First-principles data

Q: What does r2SCAN give for W₂SiO₆ in P2₁, no. 4?
A: The magnetization M is 0.00 μB/atom.

Task: estimate the r2SCAN result for Os₂WHf in Fm3̄m, no. 225.
Answer: magnetization M 0.00 μB/atom